Relaxed structures from a DFT study of Ta on Si's site at the perfect 60° dislocation in Si (Fd-3m)

They can include metastable forms and reference structures, such as a clean host or a free molecule. Learned potentials proposed many of the starting structures, and made any amorphous part.

The defect in the dipole's cell (Si575Ta, charge +1), relaxed in r2SCAN:
576
Lattice="18.2425 -18.9558 -1.0481 21.6862 18.9558 0.6063 0 0 15.3992" pbc="T T T"
Si 23.992 -0.378 -0.243
Si 17.631 -2.764 -0.067
Si 19.815 -16.197 0.015
Si 22.103 -15.4 0.025
Si 20.056 -6.715 0.046
Si 22.271 -5.911 0.041
Si 15.482 -3.603 0.004
Si 22.121 -3.542 -0.046
Si 24.34 -2.728 -0.041
Si 15.461 -15.432 0.068
Si 15.623 -13.084 0.138
Si 22.271 -13.03 0.072
Si 24.547 -12.266 0.11
Si 17.832 -12.249 0.089
Si 17.887 -9.89 0.106
Si 24.597 -9.868 0.104
Si 20.101 -9.08 0.079
Si 13.499 -6.843 0.145
Si 26.846 -6.633 0.109
Si 15.641 -5.957 0.085
Si 11.302 -3.184 0.142
Si 13.532 -9.164 0.177
Si 26.857 -9.068 0.16
Si 29.115 -5.772 0.172
Si 29.233 -3.302 0.208
Si 11.332 -9.9 0.344
Si 10.897 -0.935 0.331
Si 31.673 -2.631 0.424
Si 9.131 -6.15 0.481
Si 38.792 -0.423 0.524
Si 32.259 -0.309 0.533
Si 6.917 -6.792 0.601
Si 9.148 -3.863 0.588
Si 34.53 0.394 0.553
Si 34.924 2.73 0.737
Si 4.995 -2.746 0.759
Si 30.775 3.818 0.934
Si 33.008 6.745 0.888
Si 5.435 -0.41 0.973
Si 7.711 0.308 1.041
Si 1.143 0.416 0.98
Si 30.79 6.112 1.01
Si 8.397 2.619 1.134
Si 28.601 9.856 1.134
Si 28.622 3.114 1.31
Si 10.84 3.287 1.338
Si 10.84 5.742 1.292
Si 26.448 6.794 1.297
Si 13.09 9.059 1.313
Si 26.404 9.119 1.286
Si 24.305 13.073 1.349
Si 24.446 3.601 1.45
Si 17.676 5.91 1.425
Si 24.294 5.95 1.374
Si 13.092 6.632 1.355
Si 19.886 6.709 1.419
Si 19.838 9.072 1.397
Si 15.347 9.857 1.375
Si 22.047 9.882 1.37
Si 22.099 12.241 1.397
Si 15.401 12.25 1.382
Si 17.673 13.018 1.419
Si 24.461 15.423 1.423
Si 29.196 0.904 1.458
Si 15.623 2.723 1.486
Si 22.31 2.746 1.516
Si 17.83 3.544 1.501
Si 17.844 15.385 1.476
Si 20.125 16.19 1.483
Si 13.982 -0.461 1.67
Si 20.594 -0.407 1.689
Si 16.121 0.386 1.653
Si 22.792 0.411 1.669
Si 27.237 -0.294 1.77
Si 18.745 -15.398 1.95
Si 18.766 -3.564 1.872
Si 25.559 -3.498 1.913
Si 14.381 -2.811 1.923
Si 20.953 -2.756 1.856
Si 16.505 -16.236 1.976
Si 18.921 -13.038 2.004
Si 21.162 -12.236 1.997
Si 21.218 -9.867 2.004
Si 16.797 -9.096 2.038
Si 23.459 -9.076 2.019
Si 16.743 -6.743 2.01
Si 23.426 -6.694 1.978
Si 18.928 -5.924 1.963
Si 25.666 -5.881 2.016
Si 12.369 -3.911 2.046
Si 27.811 -2.619 2.007
Si 14.577 -12.26 2.075
Si 14.612 -9.925 2.099
Si 27.975 -9.918 2.107
Si 30.244 -6.615 2.143
Si 12.438 -6.194 2.123
Si 10.237 -9.169 2.307
Si 32.54 -5.9 2.266
Si 10.233 -6.868 2.367
Si 32.703 -3.525 2.351
Si 35.028 -2.768 2.378
Si 31.309 0.687 2.444
Si 5.87 -5.967 2.55
Si 8.13 -2.954 2.548
Si 35.517 -0.436 2.475
Si 37.779 0.38 2.475
Si 5.943 -3.639 2.65
Si 33.975 3.619 2.697
Si 10.85 -0.901 2.776
Si 31.775 2.954 2.804
Si 34.059 5.947 2.787
Si 2.186 -0.393 2.906
Si 4.476 0.406 2.941
Si 8.571 -0.671 2.961
Si 4.947 2.744 2.998
Si 29.711 6.828 2.981
Si 29.697 9.131 3.037
Si 7.296 3.465 3.061
Si 7.417 5.858 3.092
Si 27.544 6.053 3.22
Si 9.706 6.599 3.193
Si 11.964 9.901 3.217
Si 25.314 9.929 3.206
Si 12.147 2.621 3.318
Si 27.639 3.729 3.332
Si 14.284 5.875 3.3
Si 21.008 5.916 3.345
Si 16.518 6.688 3.337
Si 23.188 6.736 3.299
Si 16.484 9.067 3.308
Si 23.137 9.09 3.285
Si 18.721 9.858 3.322
Si 18.779 12.226 3.341
Si 25.35 12.258 3.252
Si 21.016 13.034 3.331
Si 18.993 2.746 3.444
Si 25.55 2.817 3.383
Si 14.393 3.491 3.375
Si 21.173 3.556 3.422
Si 21.195 15.393 3.397
Si 23.436 16.227 3.375
Si 12.696 0.303 3.498
Si 17.245 -0.422 3.611
Si 23.935 -0.393 3.649
Si 19.416 0.402 3.59
Si 26.088 0.513 3.679
Si 15.495 -3.602 3.848
Si 22.123 -3.551 3.8
Si 17.643 -2.766 3.787
Si 24.345 -2.737 3.816
Si 19.811 -16.194 3.867
Si 15.471 -15.43 3.92
Si 22.096 -15.394 3.875
Si 22.265 -13.027 3.921
Si 17.839 -12.25 3.941
Si 20.102 -9.083 3.929
Si 20.055 -6.717 3.892
Si 15.646 -5.957 3.94
Si 22.27 -5.919 3.891
Si 11.226 -3.002 3.856
Si 15.629 -13.076 3.982
Si 24.541 -12.265 3.957
Si 17.889 -9.889 3.956
Si 24.592 -9.871 3.953
Si 26.85 -9.074 4.012
Si 26.847 -6.648 3.966
Si 29.099 -5.759 4.033
Si 29.123 -3.305 4.005
Si 13.546 -9.183 4.057
Si 13.517 -6.873 4.05
Si 11.339 -9.904 4.201
Si 31.55 -2.65 4.234
Si 9.141 -6.1 4.32
Si 32.154 -0.332 4.348
Si 6.926 -6.756 4.446
Si 9.141 -3.801 4.412
Si 38.809 -0.43 4.39
Si 34.461 0.404 4.386
Si 5.019 -2.749 4.625
Si 34.934 2.736 4.592
Si 33.016 6.743 4.746
Si 1.134 0.42 4.83
Si 30.806 3.792 4.795
Si 5.532 -0.423 4.865
Si 30.801 6.089 4.869
Si 7.879 0.287 4.978
Si 8.429 2.624 4.995
Si 28.601 9.892 4.984
Si 10.845 5.747 5.147
Si 26.419 6.865 5.107
Si 26.393 9.175 5.114
Si 10.855 3.295 5.197
Si 24.291 5.952 5.217
Si 13.096 6.634 5.206
Si 13.091 9.061 5.166
Si 19.836 9.073 5.246
Si 15.35 9.848 5.231
Si 22.044 9.89 5.214
Si 15.406 12.235 5.244
Si 22.099 12.248 5.246
Si 24.31 13.07 5.2
Si 15.608 2.722 5.331
Si 28.714 2.982 5.284
Si 17.82 3.538 5.347
Si 24.437 3.596 5.298
Si 17.671 5.906 5.273
Si 19.881 6.707 5.266
Si 17.676 13.008 5.275
Si 17.858 15.372 5.342
Si 24.475 15.424 5.283
Si 20.132 16.184 5.34
Si 22.294 2.755 5.358
Si 13.856 -0.504 5.49
Si 20.558 -0.414 5.536
Si 16.025 0.376 5.483
Si 22.719 0.415 5.522
Si 18.769 -3.571 5.724
Si 20.953 -2.76 5.705
Si 27.269 -0.317 5.657
Si 16.504 -16.234 5.833
Si 18.745 -15.402 5.807
Si 23.419 -6.705 5.831
Si 18.934 -5.93 5.814
Si 12.298 -3.74 5.81
Si 25.549 -3.507 5.782
Si 14.385 -2.813 5.761
Si 18.919 -13.041 5.86
Si 14.592 -12.276 5.932
Si 21.16 -12.241 5.851
Si 21.214 -9.872 5.857
Si 16.801 -9.096 5.89
Si 23.454 -9.085 5.871
Si 16.75 -6.741 5.862
Si 12.392 -6.065 5.94
Si 25.654 -5.89 5.868
Si 27.794 -2.636 5.861
Si 14.629 -9.951 5.96
Si 27.974 -9.918 5.958
Si 30.237 -6.613 5.99
Si 10.241 -9.146 6.149
Si 32.528 -5.885 6.107
Si 10.225 -6.843 6.208
Si 32.659 -3.5 6.164
Si 35.001 -2.765 6.215
Si 35.487 -0.431 6.307
Si 37.762 0.383 6.319
Si 31.38 0.656 6.304
Si 5.888 -5.958 6.41
Si 8.193 -2.953 6.422
Si 29.098 0.898 6.395
Si 5.989 -3.628 6.516
Si 33.998 3.625 6.558
Si 34.071 5.95 6.642
Si 2.161 -0.392 6.746
Si 31.811 2.944 6.662
Si 4.434 0.416 6.756
Si 4.942 2.748 6.841
Si 29.705 6.853 6.816
Si 8.774 -0.727 6.918
Si 7.293 3.479 6.902
Si 7.413 5.866 6.938
Si 29.702 9.152 6.878
Si 27.496 6.186 7.03
Si 9.705 6.603 7.043
Si 27.565 3.904 7.079
Si 23.179 6.755 7.134
Si 23.135 9.104 7.128
Si 11.963 9.906 7.07
Si 25.318 9.934 7.063
Si 25.362 12.264 7.106
Si 12.152 2.59 7.177
Si 25.552 2.81 7.214
Si 14.393 3.48 7.23
Si 14.282 5.867 7.153
Si 21.004 5.92 7.194
Si 16.518 6.68 7.19
Si 16.484 9.059 7.163
Si 18.721 9.854 7.175
Si 18.777 12.221 7.197
Si 21.014 13.029 7.186
Si 23.424 16.225 7.222
Si 18.983 2.746 7.29
Si 21.16 3.558 7.268
Si 21.189 15.388 7.255
Si 17.228 -0.421 7.436
Si 12.763 0.276 7.422
Si 19.404 0.401 7.436
Si 23.822 -0.398 7.49
Si 25.952 0.459 7.463
Si 17.633 -2.763 7.63
Si 19.81 -16.201 7.725
Si 22.099 -15.403 7.73
Si 20.049 -6.724 7.747
Si 22.261 -5.925 7.742
Si 15.483 -3.6 7.704
Si 22.109 -3.56 7.654
Si 24.315 -2.734 7.665
Si 15.468 -15.438 7.784
Si 15.625 -13.087 7.846
Si 22.266 -13.034 7.775
Si 17.833 -12.253 7.795
Si 24.542 -12.272 7.812
Si 17.885 -9.894 7.81
Si 24.591 -9.876 7.806
Si 20.097 -9.087 7.782
Si 13.502 -6.836 7.846
Si 26.845 -6.649 7.815
Si 15.644 -5.953 7.786
Si 11.305 -3.182 7.843
Si 13.539 -9.154 7.878
Si 26.848 -9.076 7.863
Si 29.096 -5.756 7.887
Si 29.102 -3.301 7.852
Si 11.34 -9.883 8.046
Si 10.901 -0.933 8.029
Si 31.542 -2.645 8.076
Si 9.133 -6.145 8.185
Si 32.212 -0.34 8.223
Si 6.919 -6.786 8.306
Si 9.15 -3.859 8.289
Si 38.78 -0.424 8.253
Si 34.487 0.389 8.257
Si 4.997 -2.747 8.459
Si 34.933 2.724 8.452
Si 30.785 3.844 8.612
Si 33.019 6.767 8.588
Si 5.438 -0.411 8.674
Si 7.713 0.307 8.74
Si 1.135 0.412 8.695
Si 30.804 6.129 8.704
Si 29.033 0.944 8.846
Si 8.398 2.619 8.833
Si 28.599 9.863 8.843
Si 28.613 3.194 8.991
Si 10.841 3.286 9.038
Si 10.84 5.741 8.992
Si 26.405 6.865 8.98
Si 13.089 9.059 9.014
Si 26.386 9.172 8.981
Si 24.307 13.069 9.049
Si 24.402 3.637 9.089
Si 17.676 5.908 9.126
Si 24.268 5.978 9.053
Si 13.093 6.632 9.055
Si 19.886 6.709 9.119
Si 19.839 9.071 9.097
Si 15.347 9.855 9.079
Si 22.047 9.883 9.069
Si 15.397 12.249 9.089
Si 22.1 12.24 9.097
Si 17.67 13.017 9.125
Si 24.464 15.42 9.124
Si 15.623 2.722 9.187
Si 22.281 2.755 9.203
Si 17.83 3.543 9.203
Si 17.835 15.385 9.19
Si 20.119 16.188 9.192
Si 13.986 -0.46 9.372
Si 20.547 -0.409 9.411
Si 27.169 -0.266 9.414
Si 16.126 0.386 9.357
Si 22.722 0.418 9.408
Si 18.758 -3.57 9.573
Si 25.546 -3.493 9.622
Si 14.383 -2.812 9.624
Si 20.941 -2.757 9.554
Si 16.492 -16.242 9.695
Si 18.737 -15.403 9.661
Si 18.916 -13.042 9.711
Si 21.158 -12.24 9.701
Si 21.214 -9.871 9.707
Si 16.788 -9.104 9.74
Si 23.454 -9.081 9.72
Si 16.737 -6.75 9.712
Si 23.42 -6.699 9.679
Si 18.922 -5.93 9.664
Si 25.654 -5.88 9.712
Si 12.37 -3.911 9.748
Si 27.774 -2.583 9.701
Si 14.559 -12.273 9.778
Si 14.603 -9.936 9.801
Si 27.975 -9.924 9.806
Si 30.234 -6.619 9.834
Si 12.439 -6.194 9.825
Si 10.237 -9.167 10.009
Si 32.522 -5.881 9.96
Si 32.635 -3.494 10.015
Si 31.119 0.679 10.035
Si 10.234 -6.866 10.071
Si 34.979 -2.762 10.073
Si 8.131 -2.953 10.249
Si 35.435 -0.426 10.205
Si 37.726 0.379 10.194
Si 5.87 -5.965 10.254
Si 5.945 -3.638 10.352
Si 33.929 3.596 10.392
Si 10.853 -0.9 10.475
Si 31.726 2.899 10.471
Si 34.037 5.925 10.484
Si 2.192 -0.398 10.61
Si 4.48 0.405 10.643
Si 8.574 -0.67 10.66
Si 4.95 2.743 10.699
Si 29.71 6.821 10.678
Si 29.702 9.125 10.742
Si 7.297 3.464 10.761
Si 7.417 5.856 10.792
Si 27.556 3.853 10.949
Si 27.51 6.147 10.887
Si 9.707 6.596 10.894
Si 11.962 9.901 10.92
Si 25.31 9.936 10.922
Si 12.15 2.621 11.019
Si 25.489 2.883 11.006
Si 14.286 5.875 11.001
Si 21.004 5.919 11.05
Si 16.521 6.687 11.039
Si 23.183 6.74 11
Si 16.485 9.067 11.01
Si 23.135 9.092 10.987
Si 18.723 9.856 11.024
Si 18.78 12.224 11.042
Si 25.349 12.262 10.961
Si 21.019 13.03 11.034
Si 18.992 2.745 11.149
Si 14.396 3.491 11.077
Si 21.172 3.561 11.126
Si 21.197 15.389 11.1
Si 23.439 16.221 11.078
Si 12.697 0.303 11.199
Si 17.236 -0.427 11.327
Si 19.404 0.4 11.316
Si 26.061 0.612 11.291
Si 23.938 -0.36 11.366
Si 22.11 -3.544 11.501
Si 17.636 -2.773 11.49
Si 24.321 -2.712 11.498
Si 19.814 -16.196 11.568
Si 15.426 -15.441 11.626
Si 22.099 -15.394 11.575
Si 22.267 -13.028 11.622
Si 17.824 -12.257 11.643
Si 20.097 -9.085 11.63
Si 20.053 -6.718 11.594
Si 15.633 -5.973 11.642
Si 22.267 -5.913 11.589
Si 15.489 -3.614 11.55
Si 11.227 -3.001 11.556
Si 15.608 -13.088 11.685
Si 24.541 -12.267 11.657
Si 17.882 -9.896 11.658
Si 24.591 -9.874 11.653
Si 26.848 -9.08 11.709
Si 26.842 -6.654 11.655
Si 29.085 -5.767 11.728
Si 29.087 -3.309 11.689
Si 13.516 -9.217 11.758
Si 13.503 -6.899 11.752
Si 11.306 -9.959 11.899
Si 31.494 -2.632 11.922
Si 9.141 -6.099 12.022
Si 6.927 -6.758 12.148
Si 9.142 -3.8 12.114
Si 38.8 -0.43 12.083
Si 31.895 -0.278 12.081
Si 34.298 0.41 12.101
Si 5.021 -2.749 12.325
Si 34.872 2.72 12.298
Si 32.953 6.672 12.442
Si 1.13 0.419 12.526
Si 30.671 3.616 12.471
Si 5.539 -0.423 12.564
Si 30.735 5.958 12.557
Si 7.883 0.287 12.678
Si 8.432 2.625 12.695
Si 28.602 9.888 12.685
Si 28.495 2.866 12.821
Si 10.847 5.747 12.846
Si 26.422 6.862 12.828
Si 26.395 9.172 12.83
Si 10.857 3.295 12.897
Si 24.29 5.96 12.921
Si 13.097 6.634 12.906
Si 13.092 9.06 12.862
Si 19.838 9.071 12.949
Si 15.348 9.857 12.927
Si 22.048 9.883 12.922
Si 15.401 12.249 12.932
Si 22.102 12.242 12.949
Si 24.312 13.066 12.91
Si 15.612 2.722 13.035
Si 24.444 3.609 12.984
Si 17.673 5.905 12.977
Si 19.885 6.706 12.973
Si 17.674 13.013 12.97
Si 17.843 15.378 13.025
Si 24.478 15.42 12.986
Si 20.123 16.184 13.033
Si 27.659 0.609 13.084
Si 22.305 2.763 13.064
Si 17.826 3.538 13.054
Si 13.85 -0.507 13.194
Si 16.017 0.373 13.191
Si 22.753 0.427 13.243
Si 20.582 -0.408 13.256
Si 18.765 -3.574 13.428
Si 20.949 -2.757 13.409
Si 16.495 -16.233 13.522
Si 18.741 -15.4 13.5
Si 21.162 -12.237 13.549
Si 23.424 -6.691 13.529
Si 18.928 -5.935 13.514
Si 12.296 -3.746 13.51
Si 25.524 -3.486 13.453
Si 14.382 -2.817 13.462
Si 27.749 -2.589 13.516
Si 18.919 -13.04 13.556
Si 14.542 -12.317 13.63
Si 21.218 -9.867 13.555
Si 16.782 -9.114 13.588
Si 23.459 -9.076 13.569
Si 16.741 -6.755 13.562
Si 12.387 -6.073 13.639
Si 25.666 -5.877 13.553
Si 14.604 -9.983 13.658
Si 27.977 -9.916 13.654
Si 30.247 -6.612 13.669
Si 10.236 -9.161 13.845
Si 32.533 -5.872 13.801
Si 32.66 -3.481 13.836
Si 10.223 -6.855 13.906
Si 35.002 -2.756 13.904
Si 35.452 -0.417 13.969
Si 37.743 0.385 14
Si 5.886 -5.959 14.109
Si 8.191 -2.952 14.122
Si 5.988 -3.628 14.216
Si 30.969 0.519 14.166
Si 33.861 3.534 14.258
Si 34.01 5.878 14.339
Si 2.168 -0.392 14.436
Si 31.637 2.803 14.383
Si 4.439 0.417 14.451
Si 4.947 2.749 14.539
Si 29.713 6.822 14.504
Si 8.772 -0.728 14.619
Si 7.296 3.48 14.601
Si 7.416 5.867 14.637
Si 29.702 9.129 14.571
Si 27.526 6.117 14.726
Si 9.707 6.604 14.742
Si 27.603 3.817 14.76
Si 23.141 9.092 14.838
Si 11.966 9.904 14.768
Si 25.325 9.918 14.781
Si 25.365 12.254 14.816
Ta 28.766 -0.735 14.914
Si 12.151 2.59 14.877
Si 25.554 2.837 14.931
Si 14.392 3.481 14.93
Si 14.282 5.867 14.853
Si 21.013 5.918 14.901
Si 16.516 6.683 14.889
Si 23.193 6.74 14.852
Si 16.483 9.063 14.858
Si 18.72 9.855 14.873
Si 18.776 12.222 14.891
Si 21.013 13.028 14.883
Si 21.187 15.387 14.945
Si 23.423 16.226 14.918
Si 18.998 2.746 14.997
Si 21.18 3.557 14.979
Si 17.231 -0.421 15.137
Si 12.757 0.275 15.122
Si 19.41 0.401 15.14
Si 26.163 0.522 15.093
